Simulation summary

When KAgN2S6 [No. 160] is calculated with hybrid DFT (HSE06) (remark: doubtful: it includes the strain energy of another functional's geometry), the energy relative to the composition-weighted average of KNS3 and AgNS3 in their R3m forms is 20.42 meV atom⁻¹.